| Formula | Method | Remark | Result |
|---|---|---|---|
| reaction CH$_{3}$C(CH$_{3}$)N* + O* → CH$_{3}$C(CH$_{2}$)N* + OH* on the Mo(321) surface | harmonic transition-state theory on optB88-vdW//rev-vdW-DF2 | the same calculation in rev-vdW-DF2 missed its lab check on barriers | log10(k$_{f}$/s⁻¹) at 200 °C, per site at unit coverages 0.5; log10(k$_{f}$/s⁻¹) at 300 °C, per site at unit coverages 2.6; log10(k$_{f}$/s⁻¹) at 400 °C, per site at unit coverages 4.1; log10 of the site-normalized backward rate constant in s⁻¹ at unit coverages, 300 °C 3.3 |
| the reaction AlH(CH3)2F* → AlH(CH3)F* + CH3* on Al-terminated Al3Ti(110) | harmonic transition-state theory on RPBE//rev-vdW-DF2 | - | log10 of the forward rate constant in s⁻¹ at 200 °C 4.9; log10 of the forward rate constant in s⁻¹ at 300 °C 6.0; log10 of the forward rate constant in s⁻¹ at 400 °C 6.7; log10 of the site-normalized backward rate constant in s⁻¹ at unit coverages, 300 °C 6.5 |
| HCOOH* dissociation into HCO* and OH* on Rh(211) | harmonic transition-state theory on RPBE//rev-vdW-DF2 | - | log10 of the forward rate constant in s⁻¹ at 200 °C 2.7; log10 of the forward rate constant in s⁻¹ at 300 °C 4.3; log10 of the forward rate constant in s⁻¹ at 400 °C 5.4; log10 of the site-normalized backward rate constant in s⁻¹ at unit coverages, 300 °C 4.2; log10 of the reaction probability per incident gas molecule at 300 °C -8.9 |
| CH$_{3}$CCH(ads) → CH$_{3}$CC(ads) + H(ads) on Si-terminated Mo$_{3}$Si(110) | harmonic transition-state theory on RPBE//rev-vdW-DF2 | - | log10 of the forward rate constant in s⁻¹ at 200 °C 2.5; log10 of the forward rate constant in s⁻¹ at 300 °C 4.4; log10 of the forward rate constant in s⁻¹ at 400 °C 5.7; log10 of the site-normalized backward rate constant in s⁻¹ at unit coverages, 300 °C 9.9; log10 of the reaction probability per incident gas molecule at 300 °C -1.5 |